Calculated properties

At the DFT (r2SCAN) level, the neutral Br vacancy (Vac$_\text{Br}$) in RbMnVBr$_{6}$ (P312, No. 149) (27 atoms per supercell) (remark: doubtful: the cells may be in different spin or electronic states, so their differences needn't come from the stated change) shows a density of electronic states g(E) within roughly 0.4 eV on either side of the Fermi level of 0.210 states/eV per atom. According to hybrid DFT (HSE06), MgLa$_{2}$Zn$_{4}$Si$_{3}$ (C222, No. 21) has a density of electronic states g(E) within roughly 0.4 eV on either side of the Fermi level of 0.240 states/eV per atom. At the DFT (PBEsol) level, Sc4Co3Ga (P4/mmm) shows a density of electronic states g(E) within roughly 0.4 eV on either side of the Fermi level of 0.545 states/eV per atom, a spin polarization near E$_{F}$ of 11.04 % and a largest atomic spin magnetic moment of 0.426 μB. According to hybrid DFT (HSE06), the neutral N vacancy (V$_\text{N}$) in Ti$_{2}$BN (Cmcm, No. 63) (32 atoms per supercell) has a density of electronic states g(E) within roughly 0.4 eV on either side of the Fermi level of 0.290 states/eV per atom. At the AM05 level, Pb substituting for Nb in A15 Nb3Al (Pm-3n) (1 in 24) shows a density of electronic states g(E) within roughly 0.4 eV on either side of the Fermi level of 1.030 states/eV per atom. According to DFT (PBEsol), a Pt substitutional on Pd (Pt$_\text{Pd}$) (site 1 of 4) in Fe$_{2}$CoPd$_{9}$ (P4/mmm, No. 123) (1 of 36 replaced) has a density of electronic states g(E) within roughly 0.4 eV on either side of the Fermi level of 1.140 states/eV per atom, a spin polarization near E$_{F}$ of -53.00 %, a net μ$_{spin}$ per cell of 45.76 μB and a largest atomic spin magnetic moment of 3.288 μB. According to DFT (r2SCAN), neutral Pd on the Cr site (Pd$_\text{Cr}$) in CrPdAu$_{2}$ (P4/mmm, No. 123) (32 atoms per supercell) has a density of electronic states g(E) within roughly 0.4 eV on either side of the Fermi level of 0.644 states/eV per atom, a spin polarization near E$_{F}$ of 61.06 %, a net μ$_{spin}$ per cell of 29.52 μB and a largest atomic spin magnetic moment of 3.904 μB. According to DFT (LDA), LaPtCu4 (P-6m2) has a density of electronic states g(E) within roughly 0.4 eV on either side of the Fermi level of 0.472 states/eV per atom. At the r²SCAN+SOC level, a Cd substitutional on Zr (Cd$_\text{Zr}$) (15-fold site) in Mn5Si3-type Zr$_{5}$Si$_{3}$ (P6$_{3}$/mcm, No. 193) (1 of 20 replaced) shows a density of electronic states g(E) within roughly 0.4 eV on either side of the Fermi level of 0.499 states/eV per atom. According to DFT (r2SCAN), a neutral Al-on-La antisite in LaIr2Al3 (Cmcm) (24-atom cell) has a density of electronic states g(E) within roughly 0.4 eV on either side of the Fermi level of 0.412 states/eV per atom. At the vdW-DF3-opt2 level, 1T-PtSe2 (P-3m1) (remark: doubtful: the average over energy may be far from the value at the Fermi level itself, and can even change the other way) shows a density of electronic states g(E) within roughly 0.4 eV on either side of the Fermi level of 0.266 states/eV per atom. According to hybrid DFT (HSE06), a neutral Al vacancy (next to 7 Al, 3 Rh and 1 Ti) in TiRh2Al8 (Immm) (33-atom cell) has a density of electronic states g(E) within roughly 0.4 eV on either side of the Fermi level of 0.326 states/eV per atom. According to hybrid DFT (HSE06), WVO$_{4}$ (Pbcn, No. 60) (remark: not the ground state) has a density of electronic states g(E) within roughly 0.4 eV on either side of the Fermi level of 0.133 states/eV per atom, a spin polarization near E$_{F}$ of 98.78 % and a largest atomic spin magnetic moment of 1.784 μB. At the OFR2 level, an In substitutional on Al (In$_\text{Al}$) in A15 Mo$_{3}$Al (Pm$\bar{3}$n, No. 223) (doped with 6.25% indium) shows a density of electronic states g(E) within roughly 0.4 eV on either side of the Fermi level of 0.463 states/eV per atom. According to MS1, Nb$_{2}$WSi$_{6}$ (C222, No. 21) has a density of electronic states g(E) within roughly 0.4 eV on either side of the Fermi level of 0.295 states/eV per atom. According to optB88-vdW, Hf$_{4}$Co$_{7}$Ge$_{6}$ (Im$\bar{3}$m, No. 229) has a density of electronic states g(E) within roughly 0.4 eV on either side of the Fermi level of 0.527 states/eV per atom. At the BEEF-vdW level, HfTaSnSe$_{6}$ (P3m1, No. 156) shows a density of electronic states g(E) within roughly 0.4 eV on either side of the Fermi level of 0.259 states/eV per atom. At the HISS level, the neutral Y vacancy (V$_\text{Y}$) in YScCu (P31m, No. 157) (27 atoms per supercell) shows a density of electronic states g(E) within roughly 0.4 eV on either side of the Fermi level of 0.582 states/eV per atom. At the SOGGA level, Li substituting for Ga (10-fold site) in BaZn2Ga6 (P4/mmm) (1 in 24) shows a density of electronic states g(E) within roughly 0.4 eV on either side of the Fermi level of 0.330 states/eV per atom. According to optB86b-vdW, a Hf substitutional on Nb (Hf$_\text{Nb}$) in NbVF$_{6}$ (Fm$\bar{3}$m, No. 225) (1 of 4 replaced) (remark: not the ground state) has a density of electronic states g(E) within roughly 0.4 eV on either side of the Fermi level of 0.526 states/eV per atom, a spin polarization near E$_{F}$ of -41.80 %, a net μ$_{spin}$ per cell of 9 μB and a largest atomic spin magnetic moment of 2.513 μB. At the hybrid DFT (HSE06) level, Ti$_{3}$NbMn$_{4}$ (Pmmm, No. 47) shows a density of electronic states g(E) within roughly 0.4 eV on either side of the Fermi level of 0.816 states/eV per atom. At the DFT (r2SCAN) level, a vanadium substitutional on Mn in MnGaGe (P4/nmm, No. 129) (1 of 8 replaced) shows a density of electronic states g(E) within roughly 0.4 eV on either side of the Fermi level of 0.349 states/eV per atom, a spin polarization near E$_{F}$ of 8.63 %, a net μ$_{spin}$ per cell of 17.44 μB and a largest atomic spin magnetic moment of 2.677 μB. According to DFT (PBEsol), the neutral Sr vacancy (V$_\text{Sr}$) (site 2 of 2) in ordered Sr$_{4}$As$_{0.5}$P$_{2.5}$ (I$\bar{4}$, No. 82) (28 atoms per supercell) has a density of electronic states g(E) within roughly 0.4 eV on either side of the Fermi level of 0.876 states/eV per atom. According to HISS, RuSn$_{2}$ (I4/mcm, No. 140) has a density of electronic states g(E) within roughly 0.4 eV on either side of the Fermi level of 0.417 states/eV per atom, a VRH shear modulus G of 79.42 GPa, a Hill-averaged Young's modulus of 202.6 GPa, a second-order elastic constant C$_{11}$ of 257.7 GPa, a second-order elastic constant C$_{12}$ of 111.7 GPa and a second-order elastic constant C$_{13}$ of 90.83 GPa.